{"compound": "BaCaZn2Ga2", "space_group": "P-3m1", "system": "Cd replacing Ga, 1 in 8", "method": "BEEF-vdW", "DOS near E_F (about ±0.4 eV) [states/eV per atom]": 0.557}
{"compound": "ZrRh3Zn2", "space_group": "P-3m1", "method": "DFT-r2SCAN", "DOS near E_F (about ±0.4 eV) [states/eV per atom]": 0.347}
{"compound": "MnFeNi6", "space_group": "P4/mmm", "method": "DFT-r2SCAN", "DOS near E_F (about ±0.4 eV) [states/eV per atom]": 0.503, "spin polarization ratio near the Fermi energy [%]": -39.79, "maximum atom-resolved spin moment [Bohr magnetons]": 3.655}
{"compound": "NiAs-type aluminium arsenide", "space_group": "P63/mmc", "system": "Ta replacing Al, 1 in 18", "method": "DFT-r2SCAN", "DOS near E_F (about ±0.4 eV) [states/eV per atom]": 0.200}
{"compound": "TiVS4", "space_group": "I41md", "method": "DFT (LDA)", "DOS near E_F (about ±0.4 eV) [states/eV per atom]": 0.613}
{"compound": "Ti2Ni2Cu2InAl", "space_group": "P-4m2", "system": "neutral vacant Ti site (8-fold site), 32-atom cell", "method": "DFT-PBEsol", "DOS near E_F (about ±0.4 eV) [states/eV per atom]": 0.596}
{"compound": "Y3Ge4", "space_group": "Cmcm", "method": "BLYP", "DOS near E_F (about ±0.4 eV) [states/eV per atom]": 0.347}
{"compound": "Hf3NbAl8", "space_group": "Cm", "system": "Si replacing Al (site 2 of 4), 1 in 24", "method": "WC", "DOS near E_F (about ±0.4 eV) [states/eV per atom]": 0.451}
{"compound": "Y2Ir3Ga", "space_group": "P63/mmc", "system": "neutral antisite Y on the Ir sublattice, 36-atom cell", "method": "DFT-HSE06", "DOS near E_F (about ±0.4 eV) [states/eV per atom]": 0.463}
{"compound": "Sr6Zn5Al", "space_group": "P2/m", "method": "SOGGA", "DOS near E_F (about ±0.4 eV) [states/eV per atom]": 0.695}
{"compound": "NiAl7", "space_group": "Fm-3m", "system": "Zn replacing Al (next to 12 Al), 1 in 28", "method": "r²SCAN+SOC", "DOS near E_F (about ±0.4 eV) [states/eV per atom]": 0.421}
{"compound": "Ga6NAs4Sb", "space_group": "Cm", "system": "neutral Ga interstitial, 36-atom cell", "method": "MS-B86bl", "DOS near E_F (about ±0.4 eV) [states/eV per atom]": 0.137}